First-principles data

crystal	case	functional	remark	⁶⁷Zn Fermi contact parameter a [MHz]	⁶⁷Zn dipolar hyperfine coupling T (A∥ = a_iso + 2T) [MHz]
ZnO	Ir incorporated on the Zn sublattice (IrZn), charge +1, spin 1, about Cs symmetry, nucleus: Zn with 4 O at 1.95 to 1.96 Å, 3.4 Å from the atom with the most spin, mean of 2 alike	DD-PBE0 on HSE06 geometries	the isotropic part lacks core polarization	4.97	0.59